- C10H12P2 (P-1): rVV10 frequency of the lowest Γ-point optical mode (negative values denote imaginary frequencies) 48.19 cm^-1